{"compound": "MgCdZn3S5", "space_group": "R3m, no. 160", "system": "biaxial ε∥ = +2%, (0001) plane", "method": "DFT (r2SCAN)", "lowest zone-centre optic mode frequency (negative when imaginary) [1/cm]": 36.44, "mean clamped-ion dielectric constant": 5.077, "polarization-averaged long-wavelength refractive index": 2.253, "Δn (ne − no)": -0.040}
{"compound": "ScTa5", "space_group": "Cmmm, no. 65", "method": "HSE03+SOC", "V/N [Å^3/atom]": 18.8}
{"compound": "Ti5Ga", "space_group": "Cmmm, no. 65", "method": "TM", "V/N [Å^3/atom]": 16.4}
{"compound": "Ru2CoAl4", "space_group": "R-3m, no. 166", "method": "optPBE-vdW", "calculated band gap [eV]": 0.00}
{"compound": "InClBr2", "space_group": "Cm, no. 8", "method": "DFT (LDA)", "remark": "doubtful: it includes the strain energy of another functional's geometry", "E_form [eV atom⁻¹]": -1.18}
{"compound": "NaAg2GaCl6", "space_group": "R3, no. 146", "method": "PET-OMat-S (machine-learned potential)", "E_form [eV atom⁻¹]": -1.11}
{"compound": "Al2SeS", "space_group": "P3m1, no. 156", "system": "in the unit cell of Ga2SeS", "method": "HSE06+D3", "calculated minimum vertical band gap [eV]": 3.186}
{"compound": "HfPtPdCu", "space_group": "I-4m2, no. 119", "system": "biaxial ε∥ = +2.4%, (001) plane", "method": "AM05", "near-Fermi-level density of states (DOS, window half-width ≈ 0.2 eV) [states/eV per atom]": 0.377, "average Fermi velocity [10⁵ m/s]": 5.476, "mean in-plane normal stress in the tension-positive convention [GPa]": 5.274}
{"compound": "GaAlP2", "space_group": "P-4m2, no. 115", "system": "external pressure of 4.5 GPa", "method": "DFT (r2SCAN)", "remark": "without LO-TO splitting", "highest phonon wavenumber at q = 0 (without LO–TO splitting) [1/cm]": 467}
{"compound": "InGa5TlSb7", "space_group": "R3m, no. 160", "method": "DFT (r2SCAN)", "lowest zone-centre optic mode frequency (negative when imaginary) [1/cm]": 20.17}
{"compound": "NiRu", "space_group": "P4/mmm, no. 123", "system": "in the unit cell of NiPt", "method": "r²SCAN+SOC", "magnetic moment [μB/atom]": 0.02}
{"compound": "CsKCd2As2", "space_group": "P4mm", "method": "DFT (r2SCAN)", "E_form [eV atom⁻¹]": -0.54}
{"compound": "Al2CTe", "space_group": "I-42d, no. 122", "method": "rSCAN", "remark": "doubtful: it includes the strain energy of another functional's geometry", "E_form [eV atom⁻¹]": -0.30}
{"compound": "ScHf4Cu", "space_group": "P4/mmm, no. 123", "method": "PET-MAD-S 1.6 (machine-learned potential)", "remark": "without LO-TO splitting", "highest phonon wavenumber at q = 0 (without LO–TO splitting) [1/cm]": 153}
{"compound": "Sc4GeO8", "space_group": "C2/m, no. 12", "method": "DFT (PBEsol)", "remark": "doubtful", "mh* (harmonic average over directions) [mₑ]": 6.340}
{"compound": "CuAu-type CuInS2", "system": "(110)-plane biaxial strain: +3%, cell clamped out of plane", "method": "revTPSS", "ΔE vs. the undeformed cell [meV per atom]": 13.79, "mean in-plane normal stress in the tension-positive convention [GPa]": 3.795}
{"compound": "LiTlS", "space_group": "P3m1, no. 156", "system": "applied [0001]–[1-100] shear of +3.38%", "method": "DFT (PBEsol)", "lowest zone-centre optic mode frequency (negative when imaginary) [1/cm]": 106.0, "mean clamped-ion dielectric constant": 7.448, "polarization-averaged long-wavelength refractive index": 2.729}
{"compound": "ZrCo2Zn", "space_group": "I4/mmm, no. 139", "system": "in the unit cell of VCo2Zn", "method": "DFT (PBEsol)", "lowest zone-centre optic mode frequency (negative when imaginary) [1/cm]": 263.8}
{"compound": "TiTe4", "space_group": "P4/mcc, no. 124", "method": "LAK", "E_form [eV atom⁻¹]": -0.35}
{"compound": "Pt2Mo-type VNi2", "space_group": "Immm", "method": "WC", "E_form [eV atom⁻¹]": -0.27}
{"compound": "CaPtGa2Sn", "space_group": "Fmm2", "method": "WC", "near-Fermi-level density of states (DOS, window half-width ≈ 0.4 eV) [states/eV per atom]": 0.360}
{"compound": "Au2InAg2Sb", "space_group": "P-4m2, no. 115", "method": "SOGGA", "E_form [eV atom⁻¹]": 0.00}
{"compound": "Hf4Ga3Si5", "space_group": "Cm, no. 8", "method": "DFT (PBEsol)", "E_form [eV atom⁻¹]": -0.59}
{"compound": "CrNiIrPt", "space_group": "Pmmm, no. 47", "method": "PET-OMat-S (machine-learned potential)", "lowest zone-centre optic mode frequency (negative when imaginary) [1/cm]": 100.5}
{"compound": "ScInAl2N4", "space_group": "P2/m, no. 10", "method": "WC", "V/N [Å^3/atom]": 10.1}
{"compound": "MgLu2HfO6", "space_group": "R3, no. 146", "method": "DFT (PBEsol)", "V/N [Å^3/atom]": 12.3}
{"compound": "TaRuIrCu", "space_group": "Pmmm", "method": "DFT (r2SCAN)", "calculated density [g cm⁻³]": 15.70, "average nearest-neighbor distance [angstrom]": 2.669, "unit cell dimension a [angstrom]": 3.600, "b [angstrom]": 3.941, "unit-cell parameter c [angstrom]": 4.009, "average distance from the Cu site to its 12 nearest neighbors [angstrom]": 2.725}
{"compound": "CsRb2InBr3Cl", "space_group": "Pm, no. 6", "method": "hybrid DFT (HSE06)", "CBM effective mass [mₑ]": 0.68}
{"compound": "RbKNa4H6", "space_group": "C2/m, no. 12", "method": "hybrid DFT (HSE06)", "remark": "doubtful: it includes the strain energy of another functional's geometry", "E_mix (ref. KNa2H3 and RbNa2H3, both Immm) [meV per atom]": 1.391}
{"compound": "TiAuAl2", "space_group": "P4/mmm, no. 123", "method": "SevenNet-0 (machine-learned potential)", "incompressibility [GPa]": 132}
{"compound": "MoIr", "space_group": "P-6m2, no. 187", "method": "hybrid DFT (HSE06)", "calculated band gap [eV]": 0.00, "lab value": "MoIr (Pmma): band gap = 0 eV (a metal, no gap)"}
{"compound": "TaV3Pt4Al4", "space_group": "P-43m, no. 215", "method": "HISS", "V/N [Å^3/atom]": 16.9}